First-principles data

Formula; Case; Functional; Remark; Arrhenius activation energy E_a with the adsorbed state as initial state, T = 250 °C [eV]; lg(k/s⁻¹) for the reaction starting from the adsorbed state, 250 °C; lg(k_rev/s⁻¹), T = 250 °C; Arrhenius activation energy of the gaseous product's desorption step, 250 °C [eV]; log10 k_des (k_des in s⁻¹) for the gaseous product at 250 °C; log10 of the reaction probability at 250 °C
amorphous SiO2 with 4.1×10¹⁴ OH/cm²; "reaction O-H* + Hf(NO3)4 → O-Hf(NO3)3* + HNO3 at a full inhibitor layer of acetic acid (bound by AcOH + OH* → C2H3O2* + H2O; 3.4 per nm²), less one molecule per cell,, 1.45 nm² cell, gas at 10 Pa"; transition-state theory on ωB97M-V//r²SCAN+rVV10; "not checked against measurements; one patch of a glass that a learned potential made; the slab has a lower form; with estimated vibrations"; 0.90; 4.4; 12.4; 0.55; 12.7; -1.4